With r2SCAN on r2SCAN+rVV10 geometries, we obtain for a surface Ge atom (bonded to H and 2 Ge, and to O of the adsorbate; level with the adsorbate-free surface's top heavy atom) beside reacted RuO4 (split into GeHO3Ru (with GeH from the slab, on Ge) and O (on Ge)) on Ge(100)-(2×1) with the dangling bond of every dimer atom saturated by one H (θ = 0.78 nm⁻²) (remark: other products may be lower) a Bader atomic charge q(Ge) in the electronic ground state of 0.93 e and a QTAIM charge of Ge in the presence of the core hole, including the hole's charge of 0.79 e.